Computed values

We ran DD-r²SCAN on tungsten at an interstitial site in gallium arsenide (net spin 1 μB at charge +1 and 0 μB at charge 0) (remark: such values missed their lab check) and found that its ΔE_rel at q = +1, initial geometry q = 0 is 0.18 eV, its dimensionless Huang–Rhys coupling constant S for the defect relaxing in charge state +1 from its charge 0 geometry is 14, its ħω_eff, charge state q = +1, along the +1/0 configuration coordinate is 12 meV, its ΔE_rel at q = 0, initial geometry q = +1 is 0.18 eV, its dimensionless Huang–Rhys coupling constant S for the defect relaxing in charge state 0 from its charge +1 geometry is 12 and its ħω_eff, charge state q = 0, along the +1/0 configuration coordinate is 14 meV.
We ran binary-encounter-Bethe (BEB) theory on G0W0 levels//ωB97X-D3(BJ) on gaseous ZrCp(NMe2)3 (name: (cyclopentadienyl)tris(dimethylamido)zirconium) (remark: not checked against measurements) and found that its peak value of the total electron ionisation cross-section Q_ion is 44.6 Å² and its position of the maximum in the electron ionisation cross-section is 72 eV.
We ran ωB97X-D3(BJ) on the reactant complex of the gas-phase abstraction Cu(iPr-amd) + O → Cu(CH3CH(CH3)NC(CH3)NC(CH3)CH3) + OH (triplet; iPr-amd: N,N'-diisopropylacetamidinate) and found that its C-H internuclear distance for the bond broken in going from reactants to products is 1.11 angstrom, its Mayer bond order of the reaction's scissile C–H bond is 0.91, its O-H internuclear distance for the bond formed in going from reactants to products is 5.40 angstrom and its Mayer bond order of the O–H bond formed in the reaction is 0.00.
We ran r2SCAN meta-GGA on an In atom (bonded to 6 O; 3.29 Å from the defect) at interstitial H (charge -1; as a hydroxyl; nearest metals Ga at 2.6 Å, In at 2.7 Å, In at 2.9 Å, In at 2.9 Å and Ga at 2.9 Å) in amorphous In-Ga oxide (In:Ga = 1:1) (remark: not checked against measurements; a learned potential made the glass; metals trap two of the electrons, and in HSE06 such forms are almost never as stable as charge +1; without the cell's charged background, about 0.2 eV higher per unit of positive charge; with the core hole its sign may differ) and found that its initial-state In 1s core-level binding energy shift relative to the In average in the defect-free film is -0.03 eV and its In 1s binding energy shift without final-state effects, relative to the same atom in the absence of the defect is -0.08 eV.